Simulation summary

According to HSE06-D3(BJ)//r²SCAN+rVV10, the reaction O-H* + BCl3 + NMe3 → O-BCl2* + NMe3·HCl (first ligand exchange) on (101) face of α-cristobalite (SiO$_2$) bearing 4.9 single silanols (≡Si–OH) per square nanometre (1.63 nm² cell) (remark: other bonds change too) has a calculated gap between the highest occupied and lowest unoccupied levels of the reacted thin slab (surface states included, any gaseous product removed) of 7.43 eV, a top of the slab's occupied states referenced to vacuum after the step once any gaseous product has left of -8.86 eV and an E$_{LUMO}$ of the reacted slab vs. vacuum (any gas-phase product removed) of -1.43 eV.
At the HSE06-D3(BJ)//r²SCAN+rVV10 level, the etch step (*Ge)(*GeH)2Ge(CH3) + H2O(g) → (*Ge)(*GeH)Ge(CH3)(OH) + *GeH2 (H2O breaking the Ge-Ge chain bond) on H-terminated Ge(110) (one H per surface Ge atom) (1.36 nm² cell) (remark: its k-points omit Γ, so the gap may be too wide; the saddle covers only part of the step) shows a calculated HOMO–LUMO gap of the thin slab at the transition state, including surface states of 2.32 eV.
According to HSE06-D3(BJ)//r²SCAN+rVV10, the reaction AsH3(g) → AsH2* + H* (dissociative adsorption; AsH2 goes to the Al atom and H to the N atom) at two top atoms that face each other across a trough (bare Al and bare N) on bare AlN(10$\bar{1}$0) (1.23 nm² cell) (remark: its k-points omit Γ, so the gap may be too wide) has a calculated electronic gap of the thin slab model with its surface states prior to the reaction step of 4.17 eV, a highest occupied orbital energy E$_{HOMO}$ of the unreacted slab (vacuum level at zero) of -6.33 eV, an E$_{LUMO}$ of the slab vs. vacuum (before the step) of -2.16 eV, a calculated HOMO–LUMO gap of the thin slab at the TS (including surface states) of 3.84 eV and a calculated electronic gap of the thin slab model with its surface states after reaction and before any product desorbs of 3.16 eV.
At the HSE06-D3(BJ)//r²SCAN+rVV10 level, the etch step (*Si)2(*SiI)SiI + MeOH(g) → (*Si)2(*SiI)Si(OCH3) + HI(g) (MeOH replacing I) on I-terminated Si(100)-(2×1) (one I per dimer atom) (1.18 nm² cell) (remark: includes the strain of a crowded layer; its k-points omit Γ, so the gap may be too wide) shows a calculated thin-slab bandgap (before the etch step, surface states included) of 1.85 eV, a slab valence band maximum (VBM) including surface states, relative to vacuum, before reaction of -5.86 eV and an energy of the lowest unoccupied state of the initial slab, referenced to vacuum of -4.02 eV.